Calculated properties

yttrium zirconium phosphide YZrP<sub>2</sub> (R-3m, No. 166) / DFT-r2SCAN / permittivity at 633 nm (ε1): 5.8 / permittivity at 633 nm (ε2): 7.3
CaZn2 (Fd-3m) / DFT-r2SCAN / permittivity at 633 nm (ε1): -17 / permittivity at 633 nm (ε2): 8.1
Heusler Co2FeGe (Fm-3m) / DFT-r2SCAN / permittivity at 633 nm (ε1): 13 / permittivity at 633 nm (ε2): 33
Y<sub>8</sub>Si<sub>3</sub>PTe<sub>3</sub> (R-3m, No. 166) / r2SCAN+rVV10 / permittivity at 633 nm (ε1): 5.1 / permittivity at 633 nm (ε2): 13
Ba-Sr-Pd compound Ba<sub>2</sub>Sr<sub>2</sub>Pd (P4/mmm, No. 123) / DFT-r2SCAN / permittivity at 633 nm (ε1): -8.2 / permittivity at 633 nm (ε2): 7.3
Ta-W-Mo compound TaWMo<sub>2</sub> (P4/mmm, No. 123) / DFT-r2SCAN / permittivity at 633 nm (ε1): -2.9 / permittivity at 633 nm (ε2): 22
ruthenium rhodium zinc antimonide RuRhZnSb (F-43m, No. 216) / DFT-r2SCAN / permittivity at 633 nm (ε1): 4.1 / permittivity at 633 nm (ε2): 25
scandium hafnium nitride ScHfN<sub>2</sub> (R-3m, No. 166) / DFT-r2SCAN / permittivity at 633 nm (ε1): -5.6 / permittivity at 633 nm (ε2): 0.80
mercury tin arsenide HgSnAs<sub>2</sub> (I-42d, No. 122) / r2SCAN+rVV10 / permittivity at 633 nm (ε1): 6.6 / permittivity at 633 nm (ε2): 13
InSbTe<sub>2</sub> (P2<sub>1</sub>/m, No. 11) / r2SCAN+rVV10 / permittivity at 633 nm (ε1): -4.2 / permittivity at 633 nm (ε2): 17
magnesium tungsten rhodium boride Mg<sub>2</sub>WRh<sub>5</sub>B<sub>2</sub> (P4/mbm, No. 127) / DFT-r2SCAN / permittivity at 633 nm (ε1): 4.4 / permittivity at 633 nm (ε2): 16
Nb-Au-Sn compound Nb<sub>2</sub>AuSn (I4/mmm, No. 139) / DFT-r2SCAN / permittivity at 633 nm (ε1): 3.3 / permittivity at 633 nm (ε2): 20
Ti-Ta-Mo compound TiTa<sub>3</sub>Mo<sub>2</sub> (P4/mmm, No. 123) / DFT-r2SCAN / permittivity at 633 nm (ε1): -2.2 / permittivity at 633 nm (ε2): 22
Mg3HfIn4 (I4/mmm) / DFT-r2SCAN / permittivity at 633 nm (ε1): -5.9 / permittivity at 633 nm (ε2): 33
strontium gold indium silicide Sr<sub>2</sub>Au<sub>4</sub>InSi<sub>3</sub> (P-4m2, No. 115) / DFT-r2SCAN / permittivity at 633 nm (ε1): -1.2 / permittivity at 633 nm (ε2): 16
Y<sub>6</sub>C<sub>2</sub>O (C2/m, No. 12) / r2SCAN+rVV10 / permittivity at 633 nm (ε1): 0.81 / permittivity at 633 nm (ε2): 7.9
Rh2TiAl (I4/mmm) / DFT-r2SCAN / permittivity at 633 nm (ε1): 11 / permittivity at 633 nm (ε2): 21
InGa2Ge (R-3m) / DFT-r2SCAN / permittivity at 633 nm (ε1): -30 / permittivity at 633 nm (ε2): 32
Sr-Ag-Zn-In compound Sr<sub>2</sub>AgZn<sub>4</sub>In<sub>3</sub> (P-4m2, No. 115) / DFT-r2SCAN / permittivity at 633 nm (ε1): -7.8 / permittivity at 633 nm (ε2): 20
Ta3V8Pt (R3m) / DFT-r2SCAN / permittivity at 633 nm (ε1): 0.03 / permittivity at 633 nm (ε2): 33
Pd-Pt-Cu compound PdPt<sub>6</sub>Cu (Fm-3m, No. 225) / DFT-r2SCAN / permittivity at 633 nm (ε1): -23 / permittivity at 633 nm (ε2): 22
gold gallium selenide AuGa<sub>2</sub>Se<sub>4</sub> (P-42m, No. 111) / r2SCAN+rVV10 / permittivity at 633 nm (ε1): 5.5 / permittivity at 633 nm (ε2): 2.8
Y<sub>8</sub>C<sub>3</sub>OSe<sub>4</sub> (R-3m, No. 166) / DFT-r2SCAN / permittivity at 633 nm (ε1): 8.8 / permittivity at 633 nm (ε2): 5.0
La2Rh4Sn3Sb (P-4m2) / DFT-r2SCAN / permittivity at 633 nm (ε1): -0.34 / permittivity at 633 nm (ε2): 13
ZrVZn4 (F-43m) / DFT-r2SCAN / permittivity at 633 nm (ε1): 1.8 / permittivity at 633 nm (ε2): 32
ordered Sr<sub>0.75</sub>Ca<sub>0.25</sub>Zn<sub>2</sub> (R3m, No. 160) / DFT-r2SCAN / permittivity at 633 nm (ε1): -15 / permittivity at 633 nm (ε2): 7.4
yttrium nickel carbide YNiC<sub>2</sub> (Amm2, No. 38) / DFT-r2SCAN / permittivity at 633 nm (ε1): 6.9 / permittivity at 633 nm (ε2): 16
Y-Pt-Al compound YPtAl<sub>6</sub> (P4/mmm, No. 123) / DFT-r2SCAN / permittivity at 633 nm (ε1): -0.22 / permittivity at 633 nm (ε2): 25
hexagonal ReB<sub>2</sub> / DFT-r2SCAN / permittivity at 633 nm (ε1): 16 / permittivity at 633 nm (ε2): 6.2
Ca-Au-Al compound CaAu<sub>2</sub>Al<sub>2</sub> (I4/mmm, No. 139) / DFT-r2SCAN / permittivity at 633 nm (ε1): -14 / permittivity at 633 nm (ε2): 12
Lu-Pd-In compound LuPdIn (P-62m, No. 189) / DFT-r2SCAN / permittivity at 633 nm (ε1): -2.0 / permittivity at 633 nm (ε2): 17
Y-Fe compound YFe (P6<sub>3</sub>/mmc, No. 194) / r2SCAN+rVV10 / permittivity at 633 nm (ε1): 2.4 / permittivity at 633 nm (ε2): 17